Within Boltzmann equation in PET-MAD, on a structure that the potential relaxed and DFT didn't, sodium scandium sulfide (NaScS₂) (space group No. 164) (temperature: 300, grain: 20) is found to have an orientationally averaged lattice thermal conductivity κ_lat with grain-boundary scattering (d = 20 nm, T = 300 K, ML potential, BTE) of 3.59 W/m·K.

Within Boltzmann equation in PET-MAD, on a structure that the potential relaxed and DFT didn't, LiBSe₂ (space group No. 115) (temperature: 300, grain: 20) is found to have an orientationally averaged lattice thermal conductivity κ_lat with grain-boundary scattering (d = 20 nm, T = 300 K, ML potential, BTE) of 8.38 W/m·K.

lithium aluminum tantalum oxide (LiAl₂TaO₆) (space group No. 146) (temperature: 300, grain: 20) was studied in Boltzmann equation in PET-MAD, on a structure that the potential relaxed and DFT didn't, where its orientationally averaged lattice thermal conductivity κ_lat with grain-boundary scattering (d = 20 nm, T = 300 K, ML potential, BTE) equals 3.23 W/m·K.

Within Boltzmann equation in PET-MAD, on a structure that the potential relaxed and DFT didn't, LiMg₄BN₄ (space group No. 123) (temperature: 300, grain: 20) is found to have an orientationally averaged lattice thermal conductivity κ_lat with grain-boundary scattering (d = 20 nm, T = 300 K, ML potential, BTE) of 7.72 W/m·K.

Within Boltzmann equation in PET-MAD, on a structure that the potential relaxed and DFT didn't, AlAsO₄ (space group No. 65) (temperature: 300, grain: 20) is found to have an orientationally averaged lattice thermal conductivity κ_lat with grain-boundary scattering (d = 20 nm, T = 300 K, ML potential, BTE) of 13.98 W/m·K.

Within Boltzmann equation in PET-MAD, on a structure that the potential relaxed and DFT didn't, ZnBeSe2 (space group P-4m2) (temperature: 300, grain: 20) is found to have an orientationally averaged lattice thermal conductivity κ_lat with grain-boundary scattering (d = 20 nm, T = 300 K, ML potential, BTE) of 5.24 W/m·K.

Within Boltzmann equation in PET-MAD, on a structure that the potential relaxed and DFT didn't, hafnium oxide (HfO₂) (space group No. 141) (temperature: 300, grain: 20) is found to have an orientationally averaged lattice thermal conductivity κ_lat with grain-boundary scattering (d = 20 nm, T = 300 K, ML potential, BTE) of 6.15 W/m·K.

zirconium oxide (ZrO₂) (space group No. 137) (temperature: 300, grain: 20) was studied in Boltzmann equation in PET-MAD, on a structure that the potential relaxed and DFT didn't, where its orientationally averaged lattice thermal conductivity κ_lat with grain-boundary scattering (d = 20 nm, T = 300 K, ML potential, BTE) equals 3.81 W/m·K.